Simulation summary

RuCo6 (R-3m, #166)
functional: GGA-PBEsol
cell parameter a: 2.506 angstrom
length of lattice vector c: 42.22 angstrom